{"compound": "rutile titanium dioxide", "method": "GGA-PBE", "total energy with respect to the Pbca structure [meV/atom]": 16.16}
{"compound": "anatase hafnia", "space_group": "I41/amd, no. 141", "method": "GGA-PBEsol", "total energy with respect to the Pbca structure [meV/atom]": 30.24}
{"compound": "In2O3", "space_group": "Pbcn", "method": "optB88-vdW", "remark": "doubtful: it includes the strain energy of another functional's geometry", "total energy with respect to the Pbca structure [meV/atom]": 4.45}